Computed values

Task: estimate the LAK result for ordered Sn0.4Si0.2Ge0.4 (space group Cm, monoclinic) (remark: doubtful: it includes the strain energy of another functional's geometry).
Answer: formation energy 0.13 eV/atom

Q: What does r2SCAN give for Ni2Pd9Te (space group P4/mmm, tetragonal) (remark: doubtful: it includes the strain energy of another functional's geometry)?
A: The formation energy is -0.03 eV/atom.

Task: estimate the HSE06+D3(BJ) result for AgH4C2N3S2 (space group P21/c, monoclinic) (remark: doubtful: it includes the strain energy of another functional's geometry).
Answer: formation energy -0.15 eV/atom

Q: What does TM give for thallium bismuth sulfide (space group R3m, rhombohedral)?
A: The formation energy is -0.47 eV/atom.

Task: estimate the GAM result for Zr6NiGa2 (space group P-62m).
Answer: formation energy -0.43 eV/atom

Q: What does PET-OMat-S (machine-learned potential) give for AlGa2P3 (space group C222, orthorhombic)?
A: The formation energy is -0.49 eV/atom.

Q: What does PBEsol give for TaZr5Ge4 (space group P4/m, tetragonal)?
A: The formation energy is -0.85 eV/atom.

Q: What does LDA give for C28H18N6 (space group P-1, triclinic) (remark: doubtful: it includes the strain energy of another functional's geometry)?
A: The formation energy is 0.06 eV/atom.

Q: What does PBEsol give for BiInRbH (space group P3m1, trigonal)?
A: The formation energy is -0.23 eV/atom.

Task: estimate the OFR2 result for Y2SbTe (space group Fd-3m, cubic) (remark: doubtful: it includes the strain energy of another functional's geometry).
Answer: formation energy -1.42 eV/atom

Q: What does r2SCAN give for YWN3 (space group C2/m)?
A: The formation energy is -1.19 eV/atom.

Task: estimate the rev-vdW-DF2 result for AsFCl2 (space group Cm, monoclinic).
Answer: formation energy -1.26 eV/atom

Q: What does rMS-RPBEl give for cubic antiperovskite SnBa3O?
A: The formation energy is -1.39 eV/atom.

Task: estimate the r2SCAN result for Ti3YN4 (space group P63/mmc, hexagonal).
Answer: formation energy -1.85 eV/atom

Q: What does HSE06 give for K3CuS2 (space group I41/amd) (remark: doubtful: it includes the strain energy of another functional's geometry)?
A: The formation energy is -1.00 eV/atom.

Task: estimate the SCAN result for HfLi2Na2S2O2 (space group C2/m, monoclinic) (remark: doubtful: it includes the strain energy of another functional's geometry).
Answer: formation energy -2.05 eV/atom

Task: estimate the LDA result for Ga3Y6O2 (space group I4/mmm, tetragonal) (remark: doubtful: it includes the strain energy of another functional's geometry).
Answer: formation energy -1.57 eV/atom

Q: What does r2SCAN give for Al6Ga2Mn (space group P-62c, hexagonal)?
A: The formation energy is 0.05 eV/atom.

Q: What does optB86b-vdW give for PtHf3Se8 (space group P-3m1, trigonal) (remark: doubtful: it includes the strain energy of another functional's geometry)?
A: The formation energy is -1.10 eV/atom.

Q: What does PET-OMAD-S (machine-learned potential) give for PbHgCuAgS4 (space group I-4, tetragonal)?
A: The formation energy is -0.18 eV/atom.

Q: What does PBEsol give for In4ZnP4O (space group R3m, rhombohedral)?
A: The formation energy is -0.29 eV/atom.

Q: What does HSE06 give for Ga2Cu2AgAu2 (space group C2/m, monoclinic) (remark: doubtful: it includes the strain energy of another functional's geometry)?
A: The formation energy is -0.11 eV/atom.

Q: What does MACE-MPA-0 (machine-learned potential) give for RuV7 (space group Im-3m, cubic)?
A: The formation energy is -0.17 eV/atom.

Task: estimate the r2SCAN result for ordered Hf0.5Zr1.5PbAs (space group P-3m1, trigonal) (P-3m1 site ordering, fraction of unlike pairs = 17%).
Answer: formation energy -0.76 eV/atom